amorphous In-Ga mixed oxide with a molar In-to-Ga ratio of 1:2, In atom (bonded to 6 O; to 5 O without the defect; 2.55 Å from the defect) at interstitial H (charge -1; as a hydroxyl; nearest metals Ga at 2.5 Å, In at 2.6 Å, Ga at 2.6 Å, In at 2.8 Å and Ga at 2.9 Å)
functional: r2SCAN
remark: such values missed their lab check, which had only other elements; a learned potential made the glass; metals trap two of the electrons, and in HSE06 such forms are almost never as stable as charge +1; includes a lasting rearrangement of the glass
nuclear quadrupole interaction constant C_Q(¹¹⁵In): 182 MHz
η (EFG): 0.57

4H-SiC, Fe interstitial defect (Fe$_{\mathrm{i}}$), charge-state-specific ground-state geometry
functional: r2SCAN
remark: not checked against measurements
lowest principal elastic dipole moment at charge +2 and E$_F$ = E$_v$ (positive sign: defect expands the lattice): -1.1 eV
second-largest principal value of the elastic dipole tensor P$_{ij}$ at q = +2 with the Fermi level at the valence band edge (positive sign for expansion): 12.3 eV
maximum eigenvalue of the elastic dipole tensor P$_{ij}$ for q = +2 and E$_F$ = E$_{VBM}$ (positive = expansive): 12.3 eV

gas-phase dissociative ionization e⁻ + NEt3 → CH3CHN(CH2CH3)2⁺ + H + 2 e⁻, parent molecule: triethylamine
functional: PBE0-D3(BJ)//ωB97X-D3(BJ)
E$_{th}$ (thermochemical, 0 K): 8.57 eV

clean (0001) surface of ruthenium, reaction [CHO2]* + Hf(NMe2)4 → NMe2* + [CHO2]Hf(NMe2)3* (Hf(NMe2)4 = tetrakis(dimethylamido)hafnium) at a full inhibitor layer of HCOOH (bound by HCOOH → CHO2* + ½ H2; 7.6 per nm²), less one molecule per cell,, 1.57 nm² surface unit cell, gas-phase pressure of 10 Pa
functional: transition-state theory on rev-vdW-DF2//r²SCAN+rVV10
remark: not checked against measurements; from a constrained structure, not a true saddle; with estimated vibrations
common logarithm of the forward reaction rate coefficient (per second, from the adsorbed state) at 250 °C: -5.7